Simulation summary

one N atom replacing one O atom in amorphous In-Ga-Zn oxide (In:Ga:Zn atomic ratio 2:2:1), O site whose first coordination shell was In, Zn, In and In at 2.12, 2.13, 2.19 and 2.25 Å, respectively by HSE06 (relaxed in HSE06) (remark: a learned potential made the glass; not checked against measurements, and a related check on crystals missed; one site in one model) → E_c − ε(1+/0) 0.53 eV, E_c − ε(0/1-) 1.16 eV, ε(1+/1-) − E_v 1.61 eV, ε(1+/0) − E_v 1.93 eV, ε(0/1-) − E_v 1.30 eV
aqueous GeF3-OSiH3 + HF reaction (Ge–O cleavage, SiGe oxide cluster model), associative attack at 1 molar etchant, with 3 more water molecules included explicitly by B3LYP-D4/C-PCM (remark: this method missed its lab check) → ΔG at 25 °C from the lower to the upper of the two points defining the ωB97M-V barrier 40.7 kJ mol⁻¹
reaction SiH3N(CH3)2(g) + SiH4(g) → CH3N(CH3)SiH2SiH3(g) + H2(g) by r2SCAN-D4//ωB97X-D3(BJ) (remark: not checked against measurements) → H(products) − H(reactants) at 298 K 10.5 kJ mol⁻¹
the reaction Al(CH3CH(CH2)CH3)2F* → Al(CH3CH(CH2)CH3)F* + CH3CH(CH2)CH3* on Al/Ni-terminated NiAl(110) by harmonic transition-state theory on rev-vdW-DF2 (remark: this method missed its lab check on barriers) → log10(k_f/s⁻¹) at 200 °C 8.4, log10(k_f/s⁻¹) at 300 °C 9.1, log10(k_f/s⁻¹) at 400 °C 9.6, log10(k_rev/s⁻¹) at 300 °C, per site at unit coverages 10.6, log10 of the reactive sticking probability at 300 °C 0.0
gaseous AsOI2, name: diiodooxoarsenic by ωB97X-D3(BJ) → harmonic normal-mode frequency no. 1 of 6 counted from the lowest 68 cm^-1, harmonic normal-mode frequency no. 2 of 6 counted from the lowest 164 cm^-1, harmonic normal-mode frequency no. 3 of 6 counted from the lowest 173 cm^-1, harmonic normal-mode frequency no. 4 of 6 counted from the lowest 233 cm^-1, harmonic normal-mode frequency no. 5 of 6 counted from the lowest 284 cm^-1, harmonic normal-mode frequency no. 6 of 6 counted from the lowest 946 cm^-1
the gas-phase reaction Si(CH3)3(N(CH3)2) + Si(OCH3)(OSiH3)3 → Si(CH3)3(OSi(OSiH3)3) + N(CH3)3, second reactant: a molecular model of a methoxy group; surface modeled: silica by ωB97X-D3(BJ) → length of the new silicon–oxygen bond in the first reaction product 1.66 angstrom, Mayer bond order (MBO) of the newly formed Si–O bond in the first product 1.03, q(Si) at the reaction center of product 1 (Hirshfeld) 0.46 e, C-N bond length in the second product (bond formed by the reaction) 1.45 angstrom, Mayer bond index for the C-N bond formed in the second product 1.01, Hirshfeld partial charge on C at the reaction center of the second product -0.07 e
reaction Co(iPr-dad)* → Co(CH3CH(CH3)NCHCNCH(CH3)CH3)* + H* on Si-terminated CoSi2(111), iPr-dad: 1,4-diisopropyl-1,4-diazabutadiene by harmonic transition-state theory on RPBE//rev-vdW-DF2 (remark: the barrier may be too low, as DFT didn't follow the whole path) → log10(k_f/s⁻¹) at 200 °C 4.4, log10(k_f/s⁻¹) at 300 °C 6.0, log10(k_f/s⁻¹) at 400 °C 7.1, log10(k_rev/s⁻¹) at 300 °C, per site at unit coverages 1.5
the reactant complex of the gas-phase oxidative addition Rh(acac) + N2H4 → Rh(acac)(NH2)2, triplet; acac: acetylacetonate by ωB97X-D3(BJ) → q_Hirshfeld (first reactant fragment) -0.15 e, sum of atomic spin populations over the first reactant 1.97
zinc-blende GaP (F-43m), N on P's site next to interstitial H, in its lowest form at each charge by HSE06 (remark: not checked against measurements) → relaxation volume ΔV_rel of the +1 charge state, Fermi energy at the valence band edge -4.8 Å3, defect relaxation volume in charge state +1 at E_F = E_CBM -8.0 Å3, ∂E^f/∂ε_biax, (001) plane, tensile ε > 0, q = +1, E_F = VBM 30 meV/%, rate of change of the formation energy with uniaxial-stress tensile strain along [110], q = +1, Fermi energy at the valence band edge, lowest value over orientations -24 meV/%, max ∂E_form/∂ε for [110] uniaxial stress, tension positive, maximum taken over orientations, charge state q = +1, ε_F = VBM 53 meV/%
Si(100)-(2×1), with one H on each dimer atom, ordered monolayer of the alkene C10H20 (Si-H* + R-CH=CH2 → Si-CH2CH2R*, R = octyl), 3.38 molecules per nm², 2 per cell by optB88-vdW on rev-vdW-DF2 geometries (remark: this kind of calculation missed its lab check; such changes were mostly too negative) → coating-induced vacuum level shift without band bending -0.71 eV
addition channel of the gas-phase MoO2Br2 + SiH4 reaction leading to MoH(O)(SiH3O)Br2 by ωB97X-D3(BJ) → change in entropy from reactants to products at 298 K and 1 bar -130.3 J/(mol K), change in zero-point energy on reaction 9.2 kJ mol⁻¹
free pair of neutral beryllium and gallium atoms, state: lowest found, energy reference: free atoms by scalar-relativistic r2SCAN (remark: not checked against measurements) → interatomic potential at 0.8 Å 58.99 eV, interatomic potential at 0.9 Å 38.31 eV, interatomic potential at 1 Å 25.73 eV, interatomic potential at 1.1 Å 17.54 eV, interatomic potential at 1.2 Å 11.91 eV, interatomic potential at 1.3 Å 7.935 eV